According to DFT-r2SCAN, VW14Mo (Cmmm, orthorhombic) has an interband ε_2 at 0.5 eV of 16, an interband ε_2 at 0.75 eV of 26, an interband ε_2 at 1 eV of 23, an interband ε_2 at 1.25 eV of 26, an interband ε_2 at 1.5 eV of 27 and an interband ε_2 at 2 eV of 25.

According to DFT-r2SCAN, Sc4AgIn2Ga (R-3m, rhombohedral) has a shortest Sc–Ga bond length of 2.94 Å, a shortest Sc–In bond length of 2.96 Å and a shortest Sc–Ag bond length of 3.03 Å.

According to r²SCAN shifted to the HSE06 gap, Tl3Tm2ScS6 (C2/m, monoclinic) (remark: 4f levels left out) has a calculated blueshift of the absorption onset from the bandgap of 1.36 eV, a photon energy at which the direct absorption coefficient reaches 10 μm⁻¹ of 3.38 eV, a direct-transition absorption coefficient α(589 nm) of 0.00 per μm and a limiting efficiency of a 0.5-micrometre-thick solar cell based on the direct absorption spectrum of 3.4 %.

According to DFT-r2SCAN, AmPd2Au3 (P6/mmm, hexagonal) has a ρλ product along the least favorable axis of 25.2 ×10⁻¹⁶ Ω m².

According to DFT-r2SCAN, LaCoH4 (Cmcm) has a per-atom electron population of the occupied La(5d) states of 2.0, an occupied La 5d band centre relative to the VBM of -4.31 eV, a per-atom electron population of the occupied La(4f) states of 0.2, an occupied La 4f band centre relative to the VBM of -2.96 eV, a per-atom electron population of the occupied Co(3d) states of 7.8 and an occupied Co 3d band centre relative to the VBM of -2.17 eV.

At the DFT-r2SCAN level, beta-dipotassium carbonate shows an E_hull of 0.0 meV per atom, a cohesive energy (E_coh) of 4.88 eV per atom and a mass per unit volume of 2.47 g/cm³. As measured, K2CO3 (monoclinic, P21/c) has a density of 2.428 g/cm³.

According to DFT-r2SCAN, Yb2FeS4 (Fd-3m, cubic) has a main component V_zz of the EFG tensor at Fe of 0.00 ×10²¹ V/m², a main component V_zz of the EFG tensor at S of 5.56 ×10²¹ V/m², a S quadrupolar asymmetry parameter η_Q of 0.00, a S NQCC (absolute value) of 9.34 MHz and a highest ν_NQR(S) of 4.67 MHz.

At the DFT-r2SCAN level, HfRhPdAu (Pmmm, orthorhombic) shows a real part of the dielectric constant at a wavelength of 633 nm of 30 and an imaginary part of the relative permittivity at 633 nm of 34.

At the r²SCAN+U level, Ba3CaLa2Cu6O13 (Cm, monoclinic) shows a mean Bader basin volume V_Bader of Ba of 23.4 Å^3, a mean Bader basin volume V_Bader of Ca of 11.3 Å^3, a mean Bader basin volume V_Bader of La of 17.7 Å^3, a mean Bader basin volume V_Bader of Cu of 12.1 Å^3 and a mean Bader basin volume V_Bader of O of 13.0 Å^3.

At the DFT-r2SCAN level, ScHfP2 (I41/amd) shows an interband ε_2 at 0.5 eV of 25, an interband ε_2 at 0.75 eV of 9.2, an interband ε_2 at 1 eV of 6.6, an interband ε_2 at 1.25 eV of 6.1, an interband ε_2 at 1.5 eV of 6.2 and an interband ε_2 at 2 eV of 7.1.

At the r²SCAN+rVV10 level, Na3YbCl6 (R3, rhombohedral) shows a mean Bader basin volume V_Bader of Na of 9.2 Å^3, a mean Bader basin volume V_Bader of Yb of 13.7 Å^3 and a mean Bader basin volume V_Bader of Cl of 34.3 Å^3.

At the r²SCAN+rVV10 level, Li3AmBr6 (C2, monoclinic) shows an average Li Bader charge of 0.91 e, an average Am Bader charge of 1.88 e and an average Br Bader charge of -0.77 e.

At the r²SCAN+rVV10 level, C20H12FeN8Pt (P-1, triclinic) shows a bulk elastic modulus of 27 GPa.

According to DFT-r2SCAN, Ba2AuIn4Ge3 (P-4m2, tetragonal) has a density of states at the Fermi level with spin-orbit coupling of 0.33 per eV per atom.

According to DFT-r2SCAN, LaPt2GeSi (P4/nmm, tetragonal) has a bulk elastic modulus of 145 GPa.

At the DFT-r2SCAN level, Ba2PdAu7 (P-4m2, tetragonal) shows a mass per unit volume of 12.4 g/cm³.

At the DFT-r2SCAN level, LaRh6Sb4 (P-6m2, hexagonal) shows a per-atom electron population of the occupied Sb(5s) states of 1.5, an occupied Sb 5s band center relative to the Fermi level of -10.59 eV, a per-atom electron population of the occupied Sb(5p) states of 3.2 and an occupied Sb 5p band center relative to the Fermi level of -4.50 eV.

At the DFT-r2SCAN level, Sc2Zr2Rh3 (R-3m) shows a bare intraband plasma frequency ħω_p of 3.95 eV, a minimum principal-axis bare plasma energy ħω_p,min of 3.08 eV, a first (lowest) plasmon energy of 11.94 eV, an opaque-surface solar absorptance α_sol of 48 %, a visible light transmission (VLT) through a 10 nm film of 30 % and a spectral width of the indefinite-permittivity range of 0.00 eV.

At the r²SCAN+rVV10 level, CrV3Se8 (R-3m, rhombohedral) shows a shortest Cr–Se bond length of 2.49 Å and a shortest V–Se bond length of 2.49 Å.

According to r²SCAN+rVV10, AuGe4Te5 (I4/mmm) has a mean Bader basin volume V_Bader of Au of 23.5 Å^3, a mean Bader basin volume V_Bader of Ge of 19.6 Å^3 and a mean Bader basin volume V_Bader of Te of 30.3 Å^3.

At the r²SCAN+rVV10 level, C15H16BrNO4 (P2_1, monoclinic) shows a per-atom electron population of the occupied C(2p) states of 2.7, an occupied C 2p band centre relative to the VBM of -4.65 eV, a per-atom electron population of the occupied H(1s) states of 0.7, an occupied H 1s band centre relative to the VBM of -5.09 eV, a per-atom electron population of the occupied O(2p) states of 4.6 and an occupied O 2p band centre relative to the VBM of -3.67 eV.

At the DFT-r2SCAN level, Ca8Pt3Au2 (Cmmm, orthorhombic) shows a Drude plasma energy ħΩ_p of 2.97 eV, a root-mean-square Fermi velocity of 4.85 ×10⁵ m/s, a product of electrical resistivity ρ and carrier mean free path λ of 28.0 ×10⁻¹⁶ Ω m², a ħω_p,min of 2.84 eV, a maximum plasma frequency of 3.16 eV and a ρ × λ (best axis) of 25.1 ×10⁻¹⁶ Ω m².

According to DFT-r2SCAN, TaFeNiRu (Pmmm, orthorhombic) has a mean Bader basin volume V_Bader of Ta of 12.8 Å^3, a mean Bader basin volume V_Bader of Fe of 11.5 Å^3, a mean Bader basin volume V_Bader of Ni of 12.5 Å^3 and a mean Bader basin volume V_Bader of Ru of 16.4 Å^3.

According to DFT-r2SCAN, Ni12AgSb3 (P4/mmm) has a main component V_zz of the EFG tensor at Ag of 1.57 ×10²¹ V/m² and an Ag quadrupolar asymmetry parameter η_Q of 0.00.

At the DFT-r2SCAN level, Sc5Zn2Bi (I4/mcm, tetragonal) shows a Sc 3d contribution to N(E_F) in states per eV per Sc atom of 0.96, a Zn 3d contribution to N(E_F) in states per eV per Zn atom of 0.027, a Bi 6s contribution to N(E_F) in states per eV per Bi atom of 0.005 and a Bi 6p contribution to N(E_F) in states per eV per Bi atom of 0.035.

At the DFT-r2SCAN level, ordered Hf0.5Ti0.5P (P-3m1, trigonal) shows a Hf 5d contribution to N(E_F) in states per eV per Hf atom of 0.42, a Ti 3d contribution to N(E_F) in states per eV per Ti atom of 0.69 and a P 3p contribution to N(E_F) in states per eV per P atom of 0.048.

According to DFT-r2SCAN, CrFeAl2 (Fm-3m) has a CIELAB lightness of 71, a CIE 1976 a* coordinate of -4, a b* value of -3 and a chroma in the CIE L*a*b* colour space of 5.

According to r²SCAN+rVV10, Ca2MnTe3 (Cmcm, orthorhombic) has an E_hull of 83 meV per atom, a cohesive energy (E_coh) of 3.96 eV per atom, a mass per unit volume of 4.69 g/cm³ and an E_form (SOC) of -1.382 eV per atom.

At the DFT-r2SCAN level, Ca2Ag3GaSn4 (P-4m2, tetragonal) shows a main component V_zz of the EFG tensor at Ca of 1.15 ×10²¹ V/m², a Ca quadrupolar asymmetry parameter η_Q of 0.37, a Ca NQCC (absolute value) of 1.14 MHz, a highest ν_NQR(Ca) of 0.241 MHz, a main component V_zz of the EFG tensor at Ga of -3.30 ×10²¹ V/m² and a Ga quadrupolar asymmetry parameter η_Q of 0.00.

At the r²SCAN+rVV10 level, ordered LiMg0.5Hg0.5I3 (R3, rhombohedral) shows an electron effective mass in the ab plane of 0.79 m_e and a c-axis electron effective mass of 11 m_e.

At the r²SCAN+rVV10 level, CaSn4Se5 (Immm) shows a calculated smallest valence-to-conduction band separation at the same k-point of 0.25 eV and a calculated E_gap with SO coupling of 0.09 eV.

According to DFT-r2SCAN, Sr2Rh3ZnSb4 (P-4m2) has an interband ε_2 at 0.5 eV of 55, an interband ε_2 at 0.75 eV of 34, an interband ε_2 at 1 eV of 24, an interband ε_2 at 1.25 eV of 20, an interband ε_2 at 1.5 eV of 14 and an interband ε_2 at 2 eV of 8.8.